Calculated properties

We ran r²SCAN+rVV10 on hexagonal Sr3Ca2Bi3 (P6_3/mcm) and found that its DOS(E_F) (with SOC) is 0.02 per eV per atom.

We ran DFT (r2SCAN) on monoclinic Sr2RhIrO6 (C2/m) and found that its DOS(E_F) (with SOC) is 0.25 per eV per atom.